{"compound": "cubic GaP", "system": "neutral gallium on the phosphorus site (Ga_{P}), 32-atom host supercell, P-rich regime", "method": "PBE+D3(BJ)", "formation energy [eV]": 3.53}
{"compound": "(11-20)-oriented ScTlS2 surface", "space_group": "P6_3/mmc", "system": "d_slab = 9.5 Å", "method": "r²SCAN", "E_vac − E_CBM [eV]": 2.68}
{"compound": "YLuCl6", "space_group": "C2", "system": "freestanding sheet, 2-layer-thick film", "method": "HSE06@PBE", "VBM depth below vacuum [eV]": 9.26}
{"compound": "(1 1 0)-oriented chalcopyrite MgSiN2 surface", "system": "d_slab = 8.2 Å", "method": "GGA-PBE", "VBM depth below vacuum [eV]": 5.29}
{"compound": "TiCu6Al", "space_group": "Pmm2", "method": "GGA-PBEsol", "a-axis length [angstrom]": 4.263, "lattice constant b [angstrom]": 5.087, "c-axis lattice parameter [angstrom]": 4.505}
{"compound": "ScInGa2O6", "space_group": "R3", "method": "GGA-PBEsol", "calculated max. energy gap near E_F [eV]": 2.494, "calculated energy gap between occupied and unoccupied states [eV]": 2.494}
{"compound": "CdI2-type PtSe2", "system": "freestanding sheet, 3-layer-thick film", "method": "PBE+D3(BJ)", "energy of cleavage [J/m²]": 0.72}
{"compound": "Sr2HfZrO6", "space_group": "P4/mcc", "method": "GGA-PBEsol", "static k value": 41.7}